DFT results

When Li2MgZrSe4 (space group P2/m) is calculated with AM05, the electron effective mass is 0.33 electron masses.

When Pd substituting for Si in chalcopyrite MgSiAs2 (space group I-42d) (1 in 16) is calculated with r2SCAN, the lattice constant a is 5.935 Å, the lattice constant c is 10.65 Å, the mean distance from the doped site to its 4 nearest neighbours is 2.432 Å and the change in volume per atom is 0.256 %.

We ran HSE06 on Gd_La in BaLaO (space group P4/nmm) (1 in 8) (remark: doubtful: the cell isn't fully relaxed) and found that its density of states within about 0.4 eV of the Fermi level is 0.620 states/eV per atom, its spin polarisation near the Fermi level is 8.79 %, its net spin moment of the cell is 7.907 μB and its largest spin moment on one atom is 6.976 μB.

When a (010) slab of Ag₂GeSTe₂ (space group Cmc2₁) (3.6 Å film) is calculated with PET-OMAD-S (machine-learned potential), the surface energy is 0.22 J/m².

When Sn3Ge2 (space group Imm2) is calculated with PBEsol, the formation energy is 0.04 eV per atom.

When As_N in ZnN₂O₆ (space group Pa-3) (1 in 8) is calculated with r2SCAN, the substitution energy is -1.97 eV.

When K₄Pt₂Te₃Se (space group Cm) is calculated with r2SCAN, the volume is 31.4 Å³ per atom.

We ran LDA on a (100) slab of Ag₈As (space group I4/mmm) (13.0 Å film) and found that its work function is 4.39 eV.